{"formula": "rhombohedral graphite (C)", "sg": "R-3m", "case": "sheet, 2 layers", "xc": "r2SCAN+rVV10", "cleavage energy [J/m²]": 0.40}
{"formula": "2H-SnS2", "sg": "P-3m1", "case": "sheet, 2 layers", "xc": "PBE+D3(BJ)", "cleavage energy [J/m²]": 0.33}
{"formula": "TiS2", "sg": "P-3m1", "case": "freestanding sheet, 1L nanosheet", "xc": "PBE+D3(BJ)", "cleavage energy [J/m²]": 0.53}
{"formula": "Sn3HfS8", "sg": "P-3m1", "case": "freestanding sheet, 3-layer stack", "xc": "MACE-MPA-0+D3(BJ) (machine-learned potential)", "cleavage energy [J/m²]": 0.41}
{"formula": "WTeS", "sg": "C2/m", "case": "sheet, 1 layer", "xc": "PBE+D3(BJ)", "cleavage energy [J/m²]": 0.58}
{"formula": "FeSe", "sg": "P4/nmm", "case": "freestanding sheet, 4-layer stack", "xc": "rev-vdW-DF2", "remark": "doubtful", "cleavage energy [J/m²]": 0.40}
{"formula": "1T-SnSe2", "sg": "P-3m1", "case": "sheet, 1 layer", "xc": "PET-OMat-S+D3(BJ) (machine-learned potential)", "cleavage energy [J/m²]": 0.36}
{"formula": "tolbachite (CuCl2)", "case": "freestanding sheet, 2-layer stack", "xc": "PBE+D3(BJ)", "cleavage energy [J/m²]": 0.22}
{"formula": "6H-CdI2", "sg": "P3m1", "case": "freestanding sheet, 4-layer stack", "xc": "DFT (LDA)", "cleavage energy [J/m²]": 0.13}
{"formula": "BeCl2", "sg": "P-3m1", "case": "freestanding sheet, 2-layer stack", "xc": "r2SCAN+D4", "cleavage energy [J/m²]": 0.18}
{"formula": "InS", "sg": "P63/mmc", "case": "freestanding sheet, 3-layer stack", "xc": "rev-vdW-DF2", "cleavage energy [J/m²]": 0.26}
{"formula": "2H-WTe2", "sg": "P63/mmc", "case": "sheet, 2 layers", "xc": "optB86b-vdW", "cleavage energy [J/m²]": 0.42}